Relaxed structures from a DFT study of the aqueous oxidation of the Si-Si bond of SiH2-Si on an edge of a ten-atom cage cut from silicon and capped with H, as on a (100) face (a cluster model of silicon) by H2O2; 3 further explicit waters, multistep oxidation

They can include metastable forms and fragments. Learned potentials proposed many of the starting structures.

An intermediate (24 H, 5 O and 10 Si atoms, singlet), relaxed in B3LYP-D4 in a continuum of water:
39
pbc="F F F"
Si 4.012 -0.545 0.757
Si 3.651 0.256 -1.416
Si 3.18 2.54 -1.191
Si 1.12 2.744 -0.088
Si 1.289 1.808 2.055
Si 1.979 -0.429 1.921
Si 0.378 -1.73 0.793
Si -0.413 -0.693 -1.161
Si 1.766 -0.822 -2.326
Si -0.544 1.661 -1.348
O -2.254 -0.48 -0.422
O -2.905 -1.778 -0.195
O -2.755 0.869 1.933
O -4.915 -1.756 -1.733
O -3.636 -1.652 2.179
H 5.063 0.245 1.461
H 4.471 -1.963 0.728
H 4.902 0.086 -2.219
H 4.25 3.247 -0.43
H 3.079 3.196 -2.526
H 0.757 4.188 0.043
H -0.029 1.889 2.753
H 2.258 2.592 2.873
H 2.159 -0.962 3.306
H 1.046 -3.016 0.432
H -0.695 -2.075 1.77
H -1.009 -1.592 -2.196
H 2.182 -2.256 -2.499
H 1.667 -0.307 -3.734
H -1.852 2.273 -0.975
H -0.318 2.009 -2.782
H -1.924 1.123 2.364
H -3.735 -1.764 -0.819
H -3.081 -2.22 2.738
H -2.49 0.499 1.055
H -5.451 -0.953 -1.615
H -4.638 -1.738 -2.665
H -3.336 -0.721 2.356
H -3.23 -1.773 0.827
